DFT results

formula & case & method & remark & C 1s binding energy (referenced to the Fermi level, calibrated to one measured line) [eV] \\
\hline
bare (100) face of TiN & C atom (bonded to 2 H, C and Si) of intact adsorbed Si(nPr)Cl3, at a coverage of 0.86/nm² & RPBE ΔSCF on r²SCAN+rVV10 geometries & its lab check passed, but had no case like this; at best metastable, as a reacted form is lower; a bond of the surface opens; the hole is probably overscreened in this small cell & 285.06 \\